Crystal & Symmetry & Functional & Result \\
\hline
La6MgGa & I4/mmm & DFT-r2SCAN & resistivity–mean free path product along the worst axis 70.5 ×10⁻¹⁶ Ω m² \\
NaRh$_6$Si$_4$ & P$\bar{6}$m2 & DFT-r2SCAN & resistivity–mean free path product along the worst axis 31.6 ×10⁻¹⁶ Ω m² \\
La2PtGe6 & C2/m & DFT-r2SCAN & resistivity–mean free path product along the worst axis 107 ×10⁻¹⁶ Ω m² \\
Sc$_5$Ga$_3$ & C2/m & DFT-r2SCAN & resistivity–mean free path product along the worst axis 56.5 ×10⁻¹⁶ Ω m²; spin polarisation of the current 7 % \\
Y$_{10}$RhAl$_3$ & P6$_3$/mmc & DFT-r2SCAN & resistivity–mean free path product along the worst axis 75.8 ×10⁻¹⁶ Ω m² \\
Sr2Al2Ge3 & C2/m & DFT-r2SCAN & resistivity–mean free path product along the worst axis 82.8 ×10⁻¹⁶ Ω m² \\
SrPd$_3$Zn$_2$ & P6/mmm & DFT-r2SCAN & resistivity–mean free path product along the worst axis 27.3 ×10⁻¹⁶ Ω m² \\
Pd$_5$Sb & Cmmm & DFT-r2SCAN & resistivity–mean free path product along the worst axis 14.3 ×10⁻¹⁶ Ω m² \\
La2Ir3Al & R-3m & DFT-r2SCAN & resistivity–mean free path product along the worst axis 21.5 ×10⁻¹⁶ Ω m² \\
Ca$_3$MgZn$_3$ & C2/m & DFT-r2SCAN & resistivity–mean free path product along the worst axis 21.2 ×10⁻¹⁶ Ω m² \\
Sc$_2$RhPtGa$_4$ & Amm2 & DFT-r2SCAN & resistivity–mean free path product along the worst axis 16.9 ×10⁻¹⁶ Ω m² \\
SrAu$_2$Zn & Pnma & DFT-r2SCAN & resistivity–mean free path product along the worst axis 26.2 ×10⁻¹⁶ Ω m² \\